Calculated properties

Calculations on a Σ7 twist (111) grain boundary in Cu with S in hole 1 and S for its roomy atom with PET-MAD (a learned potential) yield a segregation energy per defect of 0.364 eV, a boundary energy of 0.672 J/m² and an excess volume of 1.10 Å.

With DFT-r2SCAN, we obtain for a (11-24) grain boundary in Ru with S in hole 1 a segregation energy per defect of -2.59 eV, a boundary energy of 0.655 J/m², an excess volume of 0.595 Å and a specific resistance of 0.6686 fΩ m².